{"compound": "rhombohedral Al4C3", "space_group": "R-3m", "method": "r2SCAN meta-GGA", "high-frequency dielectric constant ε∞ (r2SCAN)": 7.22}
{"compound": "Sr3WO6", "space_group": "Fm-3m", "method": "r2SCAN meta-GGA", "high-frequency dielectric constant ε∞ (r2SCAN)": 3.93}
{"compound": "zinc-blende ZnPo", "method": "r2SCAN meta-GGA", "high-frequency dielectric constant ε∞ (r2SCAN)": 13.00}
{"compound": "ZnGa4As4S", "space_group": "R3m", "method": "r2SCAN meta-GGA", "high-frequency dielectric constant ε∞ (r2SCAN)": 9.98}
{"compound": "BeCdSi2As4", "space_group": "I-4", "method": "r2SCAN meta-GGA", "high-frequency dielectric constant ε∞ (r2SCAN)": 10.69}
{"compound": "CaZnTeSe", "space_group": "R3m", "method": "r2SCAN meta-GGA", "high-frequency dielectric constant ε∞ (r2SCAN)": 5.48}
{"compound": "InAlTe3", "space_group": "Cc", "method": "r2SCAN meta-GGA", "high-frequency dielectric constant ε∞ (r2SCAN)": 8.24}
{"compound": "PbBi2Nb2O9", "space_group": "I4/mmm", "method": "r2SCAN meta-GGA", "high-frequency dielectric constant ε∞ (r2SCAN)": 6.45}